{"formula": "Pca2_1 ZrO₂ (111) slab in vacuum (5 cation layers)", "case": "polar axis: c, surface substitution: one O by 2 F, substitutions per face: 1, cell area: 46 Å²", "xc": "one-shot HSE06 on r2SCAN+rVV10 orbitals and geometries", "remark": "not checked against measurements; includes the effect of the field from its faces' net charge; it may have no barrier to the lower form; only metastable", "slab excess energy over the bulk crystal and isolated HF and H₂O at 0 K, divided by the combined area of both faces [J m-2]": 0.453, "ΔE vs. bulk m-phase (P21/c) and free HF and H₂O at 0 K [meV per cation]": 191.8, "E_sub per substitution of 2 F for one O on the pristine slab, using HF and producing H₂O (negative when energetically favoured) [eV]": -2.262}
{"formula": "a-HfO₂ slab with 6.7 surface OH per nm²", "case": "full inhibitor layer of butyltrihydroxysilane (bound by Si(nBu)(OH)3 + OH* → SiC4H11O3* + H2O), 1.19 nm² supercell, coverage of 4.2 molecules/nm²", "xc": "rev-vdW-DF2//r2SCAN+rVV10", "remark": "r2SCAN+rVV10 missed its lab check on layers' densities and losses; one patch of a glass that a learned potential made; sensitive to the site; some protons have moved", "mean energy of reaction per molecule [eV]": -0.89, "reaction energy for reinstating the most weakly bound molecule in the layer [eV]": -0.39}
{"formula": "the aqueous cleavage of the Si-N bond of Si(OH)3-NH2 (a cluster model of silicon nitride) by acid hydrolysis with H3O⁺", "case": "6 further explicit waters, etchant at 1 mol/L, associative path", "xc": "PBE0-D3(BJ)/SMD//B3LYP-D4", "remark": "this method missed its lab check", "ΔG(separated reactants → reactant complex) at 25 °C [kJ/mol]": -19.4, "Gibbs energy of activation Δ‡G for TS1 measured from the isolated reactants (formation of the Si-O bond, 25 °C) [kJ/mol]": 5.1, "ΔG for forming the first intermediate, an adduct, from the separate reactants at 25 °C [kJ/mol]": -14.3, "Gibbs free energy change from the separated reactants to the second intermediate, an adduct, at 25 °C [kJ/mol]": -11.0, "free energy of the third transition state (Si-N bond breaking) with respect to the isolated reactants at 25 °C [kJ/mol]": 10.1, "ΔG(separated reactants → product complex) at 25 °C [kJ/mol]": -81.6}
{"formula": "isolated system of one neutral chromium atom and one neutral antimony atom", "case": "lowest electronic state found, interaction energy divided by the bare nuclear Coulomb repulsion", "xc": "scalar-relativistic r2SCAN", "remark": "not checked against measurements", "screening function Φ(R = 2.2 Å)": -0.000127, "screening function Φ(R = 2.4 Å)": -0.000217}
{"formula": "amorphous Al2SiO5", "case": "reaction Si-O + NH3 → Si-NH2 + H-O of one molecule with one Si-O bond, at one 1.57 Å bond picked for a low transition state, with the attacked Si bonded to 4 O, and the leaving O to 1 Si and 1 Al at an angle of 147° to the bond, in the product", "xc": "r2SCAN+rVV10", "remark": "a learned potential made the glass; other bonds change too; the attacked bond doesn't fully break", "Si···O separation of the attacked centre and the leaving atom [Å]": 1.71, "Si···N separation of the attacked centre and the guest molecule's N [Å]": 1.95, "distance between the attacking molecule's nitrogen and the transferring hydrogen [Å]": 2.73, "distance between the leaving O and the transferred H [Å]": 1.01}
{"formula": "aqueous oxidation of the Si-H bond of Si-H on the dimer of a nine-atom cage cut from Si(100) and capped with H (a cluster model of silicon) by peracetic acid", "case": "3 additional explicit water molecules, 1 M etchant, single-step oxidation", "xc": "ωB97M-V/SMD//B3LYP-D4", "remark": "this method missed its lab check; probably too high, as this functional overestimates saddles with a long O-O bond", "Gibbs energy of activation Δ‡G from separate reactants (T = 25 °C, making Si–O and H–O, breaking Si–H and O–O, transferring 2 H) [kJ/mol]": 140.2}
{"formula": "the gas-phase dissociation AlH(NEt2) → Al(NEt2) + H", "xc": "PBE0-D3(BJ)//ωB97X-D3(BJ)", "remark": "not checked against measurements", "energy required to break the bond at T = 0 K [eV]": 1.80}
{"formula": "clean NiAl(110)", "case": "C atom (bonded to 3 H and Al; one of 2 alike) of intact adsorbed AlMe2Cl, adsorbed at a surface density of 1.08 × 10¹⁴ per cm²", "xc": "PBEsol ΔSCF on r2SCAN+rVV10 geometries", "remark": "its lab check passed, but had no case like this", "binding energy of the C 1s photoemission line (zero at the Fermi level, calibrated using one measured line) [eV]": 282.93}
{"formula": "homonuclear pair of neutral gold atoms in isolation", "case": "lowest-energy electronic solution found, vs. two non-interacting atoms", "xc": "scalar-relativistic ωB97M-V", "remark": "not checked against measurements", "energy relative to the separated atoms at R = 1 Å [eV]": 361.0, "energy relative to the separated atoms at R = 1.1 Å [eV]": 231.7, "energy relative to the separated atoms at R = 1.2 Å [eV]": 150.0, "energy relative to the separated atoms at R = 1.3 Å [eV]": 97.93, "energy relative to the separated atoms at R = 1.4 Å [eV]": 63.18, "energy relative to the separated atoms at R = 1.5 Å [eV]": 40.47}
{"formula": "gas-phase dissociation MeCpH⁺ → MeCp⁺ + H", "case": "parent molecule: 1-methylcyclopentadiene", "xc": "ωB97M-V//ωB97X-D3(BJ)", "remark": "not checked against measurements; a ground state's spin is unsure", "dissociation energy at 0 K [eV]": 3.53}
{"formula": "bare Rh(111)", "case": "C atom (bonded to 3 H and N; one of 2 alike) of intact adsorbed HNMe2, coverage 1.01 per nm²", "xc": "PBEsol ΔSCF on r2SCAN+rVV10 geometries", "remark": "its lab check passed, but had no case like this", "binding energy of the C 1s photoemission line (zero at the Fermi level, calibrated using one measured line) [eV]": 285.40}
{"formula": "amorphous hydrogenated silicon nitride (SiN:H) with 20 atomic percent hydrogen (simulation cell Si₄₄N₆₂H₂₆)", "case": "reaction Si-N + H2S → Si-SH + H-N of one molecule with one Si-N bond, min. found across such bonds", "xc": "r2SCAN on r2SCAN+rVV10 geometries", "remark": "barely checked against measurements; the glass is a bond-switching model; probably about 0.2 eV too low, to judge by coupled cluster on molecules; includes a lasting rearrangement of the glass", "transition-state energy relative to the gas-phase molecule and pristine glass [eV]": 0.55}
{"formula": "gaseous 1-isopropylcyclopentadiene (iPrCpH)", "case": "C atom (bonded to H and 2 C; C-C 1.35 to 1.50 Å), free molecule", "xc": "HSE06 ΔSCF on r2SCAN+rVV10 geometries", "C 1s binding energy (referenced to the vacuum level, calibrated to one measured line) [eV]": 289.70, "C 1s binding energy shift relative to C bonded to 4 H in gas-phase CH₄ [eV]": -1.14}
{"formula": "N dangling bond (backed by three Ga) near the interface of Al₂O₃ on Al₀.₂₅Ga₀.₇₅N(0001)", "case": "1.0 Å into the Al0.25Ga0.75N from interface 2, the N face, (000-1), of Al0.25Ga0.75N against Al2O3, total charge 0, reaction: N• + H2 → N-H + H", "xc": "r2SCAN+rVV10", "remark": "one path at one site in one model; a doubtful saddle; no saddle lies above both ends; not checked against measurements", "energy of the transition state with respect to the neutral dangling bond plus free H₂ [eV]": 0.38}
{"formula": "3R-moly disulfide", "sg": "R3m, no. 160", "case": "C at the Mo position, using elemental reference phases for the atomic chemical potentials", "xc": "r2SCAN+rVV10 with HSE06 band edges", "remark": "not checked against measurements", "defect formation energy E^f for a mid-gap Fermi level [eV]": 7.75, "ground-state defect charge for EF − EV = Eg/2 [e]": -1}
{"formula": "gaseous CoCl2(CO)", "xc": "PBE0-D3(BJ)", "remark": "a ground state's spin is unsure", "permanent dipole moment [D]": 3.15, "E(HOMO) [eV]": -8.20, "computed ΔE_HOMO-LUMO [eV]": 4.29, "zero-point correction [kJ/mol]": 24.5, "absolute entropy at 298 K (standard state) [J/(mol K)]": 371, "strongest IR band position (harmonic) [cm⁻¹]": 2276}
{"formula": "neutral complex [Ta(H₂P₂O₇)(OH)₃(H₂O)] in water", "case": "distorted octahedral, singlet, ligand bound by 2 phosphoryl O, protonated at phosphoryl O ×2; ligand, in any protonation state: pyrophosphate", "xc": "ωB97M-V/SMD//B3LYP-D4 with no outer waters", "HOMO energy level (E_HOMO) [eV]": -11.200, "energy of the lowest unoccupied molecular orbital (which may be diffuse) [eV]": 0.581, "solvation energy from a continuum solvent model [kJ/mol]": -177.5, "total dipole moment [D]": 10.86}
{"formula": "cubic Laves phase Al2Lu", "sg": "Fd-3m", "xc": "r2SCAN with spin–orbit coupling", "remark": "not checked against measurements", "G/A (ballistic) across (001) [×10¹⁵ S/m²]": 0.510, "G/A (ballistic) across (110) [×10¹⁵ S/m²]": 0.527, "G/A (ballistic) across (111) [×10¹⁵ S/m²]": 0.534, "ballistic conductance per area, mean over all planes [×10¹⁵ S/m²]": 0.525}
{"formula": "a-SiO₂ slab with 4.1 surface OH per nm²", "case": "tris(acetylacetonato)ruthenium adsorbed on a full inhibitor layer of acetic acid (bound by AcOH + OH* → C2H3O2* + H2O; 3.4 per nm²), less one molecule per cell,, surface cell area 1.45 nm²", "xc": "r2SCAN+rVV10", "remark": "crowded by its periodic images; one patch of a glass that a learned potential made; the slab has a lower form", "closest O···H contact, O of the molecule to H of an inhibitor [Å]": 2.08, "Ru height of the precursor above the pristine layer's top heavy atom [Å]": 0.4, "net Bader charge of the adsorbed molecule [e]": 0.03}
{"formula": "H/Ge(100)-(2×1) at one H per dimer atom", "case": "reaction SiH4 → SiH3* + H*, 1.28 nm² slab cell, gas phase at 10 Pa", "xc": "transition-state theory on optB88-vdW//r2SCAN+rVV10", "remark": "r2SCAN+rVV10 missed its lab check on sticking probabilities; with estimated vibrations", "lg(k/s⁻¹) for the reaction starting from the adsorbed state, 250 °C": -3.0}
{"formula": "β-Si₃N₄(0001) with surface densities of 6.0 nm⁻² for NH₂ and 6.0 nm⁻² for NH", "case": "band of the symmetric N-H stretch of hydrogen-bonded NH2 bonded to Si (one mode per cell) at the reacting site after the step N-H* + Hf(MeCp)2Me(OMe) → N-Hf(MeCp)2(OMe)* + CH4, 1.5 nm² surface cell", "xc": "DFT (PBEsol)", "remark": "the product may have lower forms", "bond length averaged over the stretching bonds [Å]": 1.025}
{"formula": "alpha-tin(II) oxide", "case": "Na at the Sn position, using elemental reference phases for the atomic chemical potentials", "xc": "rev-vdW-DF2 with HSE06 band edges", "remark": "an unsure finite-size correction; not checked against measurements", "defect formation energy E^f for a mid-gap Fermi level [eV]": -0.80, "ground-state defect charge for EF − EV = Eg/2 [e]": -1}
{"formula": "wurtzite AlN doped with 8.33% Gd on the cation sites", "case": "ε = +1% (biaxial), (0001) film, Al₄₄Gd₄N₄₈ SQS supercell, collective wurtzite-to-wurtzite inversion via the layered-hexagonal geometry", "xc": "DFT (LDA)", "half of the polarisation reversal 2P_s along the c-axis [μC cm⁻²]": 122.9}
{"formula": "ZnInGaO4", "sg": "R3m", "case": "La on In's site, ordered model, neutral, averaged over directions", "xc": "HSE06 (partly with r2SCAN force constants) + T-matrix and Boltzmann transport", "remark": "the same calculation in r2SCAN missed its lab check; the real, disordered material conducts heat much less well", "defect density threshold for 10% suppression of κph at room temperature [cm^-3]": 7.7e+19}